Computed values

Calculations on the reaction Sn-O-H* + Hf(NMe2)4 → Sn-O-Hf(NMe2)3* + HNMe2 (next cycle's ligand exchange; following O-H* + SnCl4 → O-SnCl3* + HCl and then O-SnCl3* + H2O → O-SnCl2(OH)* + HCl and then O-SnCl2(OH)* + H2O → O-SnCl(OH)2* + HCl and then O-SnCl(OH)2* + H2O → O-Sn(OH)3* + HCl; the grafted Sn is bonded to one O and one OH of the surface) on OH-terminated α-cristobalite SiO2(101), 4.9 single SiOH/nm² (1.63 nm² cell) with rev-vdW-DF2//r2SCAN+rVV10 (remark: not checked against measurements; other bonds change too) yield a reaction energy from separated reactants to separated products of -1.39 eV, a pre-desorption reaction energy, from separated reactants to adsorbed products of -2.87 eV and a desorption energy E_des (gaseous product) of 1.48 eV.

With rev-vdW-DF2, we obtain for the reaction MoI* → Mo* + I* on Mo(110) precovered with 8.0 O per nm² (1.12 nm² cell) (remark: this method puts whole depositions too far uphill; the layer rearranges into a higher form than its reference, and a lower one may exist) a reaction energy with each species adsorbed separately of 0.34 eV.

Calculations on the reaction CHNH* → CNH* + H* on Si-terminated TiSi(210) (axes b < c < a) with rev-vdW-DF2 (remark: not checked against measurements) yield a reaction energy with each species adsorbed separately of 0.37 eV.

Calculations on the reaction Rh(CH2CHCHCH2)(Cp)* + O* → Rh(CH2CHCHCH)(Cp)* + OH* on Rh(111) with RPBE//rev-vdW-DF2 (remark: this method puts whole depositions too far uphill) yield a reaction energy with each species adsorbed separately of -0.41 eV.

Calculations on CH3C(O)CHC(CH2)O(a) → CH3CCHC(CH2)O(a) + O(a) on CoSi(100)-Co/Si with optB88-vdW//rev-vdW-DF2 (remark: not checked against measurements) yield a reaction energy with each species adsorbed separately of 0.05 eV.

With RPBE//rev-vdW-DF2, we obtain for CH3NC(CH3)NCH2(a) → CH3NC(CH3)NCH(a) + H(a) on CoAl(110)-Al/Co (remark: not checked against measurements) a reaction energy with each species adsorbed separately of -0.67 eV.

Calculations on the reaction PH3 → PH2* + H* (with the H going to the surface's O) on amorphous HfO2 with 6.7 OH per nm² (1.19 nm² cell) with HSE06-D3(BJ)//r2SCAN+rVV10 (remark: not checked against measurements; one patch of a glass that a learned potential made; other bonds change too) yield a reaction energy with the products still adsorbed and the surface annealed, referenced to the separated reactants of -0.20 eV.

With RPBE//rev-vdW-DF2, we obtain for C2H5(a) → CH3CH(a) + H(a) on Al3Sc(111)-Al/Sc (remark: not checked against measurements) a reaction energy with each species adsorbed separately of -0.22 eV.

Calculations on the reaction Si-N + H2 → Si-H + H-N of one molecule with one Si-N bond in SiBCN (amorphous, 8 at% H, model formula Si28B24N54C8H10) (at one 1.77 Å bond picked as typical, with the attacked Si bonded to 4 N, and the leaving N to 1 B and 2 Si at angles of 110° and 130° to the bond) with r2SCAN+rVV10 (remark: this method missed its lab check on reaction energies; the glass is a bond-switching model; other bonds change too; this glass's gap and easiest reactions may be those of defects; the attacked bond doesn't fully break) yield a reaction energy relative to the gas-phase molecule and the pristine glass (negative = exothermic) of 1.05 eV.

Calculations on CCHO(ads) → HCO(ads) + C(ads) on Ir(111) with r2SCAN+rVV10//rev-vdW-DF2 (remark: not checked against measurements) yield a reaction energy with each species adsorbed separately of -0.31 eV.

With RPBE//rev-vdW-DF2, we obtain for the dissociation of adsorbed OOH into adsorbed OH and O on Ru(0001) (remark: not checked against measurements; a bond is so stretched that an adsorbate may be little more than its pieces) a reaction energy with each species adsorbed separately of -3.40 eV.

Calculations on the reaction Cu(hfac)(cod)* + O* → Cu(CF3C(O)CC(CF3)O)(cod)* + OH* on Cu(111) (cod: 1,5-cyclooctadiene, hfac: hexafluoroacetylacetonate) with rev-vdW-DF2 (remark: this method puts whole depositions too far uphill) yield a reaction energy with each species adsorbed separately of -0.25 eV.